Computed values

At the PBEsol on HSE06 geometries level, the H_i-Ti_Hf associate in o-HfO2 in Pca2_1, #29 (charge -2, spin 1/2, about C1 symmetry, nucleus: Hf with 7 O at 2.05 to 2.29 Å, 3.39 Å from the atom with the most spin) (remark: the electron may be partly the host's own) shows a ∫(ρ↑ − ρ↓) dV over the atom's Voronoi cell of 0.007 electrons.

According to PBEsol on HSE06 geometries, the point defect Se_N in beta-Si3N4 (charge +2, spin 1/2, on the N site with 3 Si at a mean 1.73 Å, about C3h symmetry, nucleus: Si with 4 N at 1.72 to 1.78 Å, 3.39 Å from the atom with the most spin, mean of 6 alike) has a ∫(ρ↑ − ρ↓) dV over the atom's Voronoi cell of 0.002 electrons.